{"compound": "NaBaSi2O6", "space_group": "#123", "method": "DFT-r2SCAN", "net moment [μB per atom]": 0.00}
{"compound": "Rb2Po2O5", "space_group": "#119", "method": "r2SCAN+rVV10", "volume [Å³ per atom]": 20.0}
{"compound": "Cu2ZnSiS4", "space_group": "Pmn21", "method": "r2SCAN with independent particles and HSE06's gap, at 589 nm", "birefringence at 589 nm, if that lies below the direct gap": 0.091, "refractive index at 589 nm, if that lies below the direct gap": 2.62}
{"compound": "LiRaF3", "space_group": "#221", "method": "r2SCAN+rVV10", "density [g/cm³]": 7.24, "energy above competing phases [meV/atom]": -46, "cohesive energy [eV/atom]": 4.98}
{"compound": "CsZnP", "space_group": "#129", "method": "r2SCAN+rVV10", "holes' distance to the next band at their edge [eV]": 0.00, "electrons' least distance to the next band, among the states near their edge [eV]": 1.10, "holes' least distance to the next band, among the states near their edge [eV]": 0.00, "distance from the electrons' edge to the other spin's [eV]": 0.00, "distance from the holes' edge to the other spin's [eV]": 0.00, "mean hole mass within the layers [mₑ]": 0.36}
{"compound": "Ca3Al8B12", "space_group": "#123", "method": "DFT-PBEsol", "volume [Å³ per atom]": 13.3}
{"compound": "OsSeS", "space_group": "#31", "method": "DFT-r2SCAN", "volume [Å³ per atom]": 17.0}
{"compound": "RbCa2InCl6", "space_group": "#11", "method": "the Bethe-Salpeter equation (on r2SCAN's bands)", "binding energy of the lowest singlet exciton by the Bethe-Salpeter equation [eV]": 0.999, "splitting between the lowest singlet and triplet excitons [meV]": 1348.7}